Calculated properties

Be9Mg2Ga (space group No. 189) | PBEsol | formation energy 0.35 eV/atom
VMoN2 (10-10) surface (space group No. 164), film thickness 4.9 Å | PBE | work function 4.56 eV
Ga2Al2SbAs3 (space group No. 160) | PBEsol | density 4.614 g/cm³ | mean distance to the nearest neighbour 2.492 Å | lattice constant a 8.192 Å | lattice constant c 20.06 Å | mean distance from Sb to its 4 nearest neighbours 2.596 Å | mean distance from As to its 4 nearest neighbours 2.480 Å
CoNi2Si6 (1 0 0) surface (space group No. 139), film thickness 7.6 Å | r2SCAN | work function 4.99 eV